Calculated properties

cubic plutonium hexaboride (Pm-3m), (110) surface plane, terminated by a half layer of PuB2, with 2 B beneath; r2SCAN meta-GGA; sphere-integrated magnetisation of the outermost plutonium atoms: 4.72 Bohr magnetons
monoclinic LiTlHPO3 (C2), Cl_O center, Wyckoff position 4c at (0.15, 0.56, 0.59); r2SCAN+rVV10 with HSE06 band edges; E_ZPL (hole capture, initial charge -1): 2.95 eV; Franck-Condon shift dFC for capture of a hole by a center of charge -1: 1.04 eV; peak photon energy emitted if hole capture by the -1 charge state is radiative: 1.91 eV; emission FWHM at 300 K for hole capture in charge state -1: 0.68 eV
monoclinic MgAu2F8 (P21/c), F_i center, at the allowed chemical potentials that minimize its formation energy; r2SCAN with HSE06 band edges; formation energy at the VBM for charge state 0: 1.82 eV; formation energy at the VBM for charge state -1: 4.29 eV
orthorhombic SnGe3O8 (Immm), F_O center, 4j, frac. coords. 0.5 0 0.31; r2SCAN with HSE06 band edges (remark: further charges may be stable); donor level (1+/0) above Ev: 3.26 eV; donor ionization energy (1+/0): 0.02 eV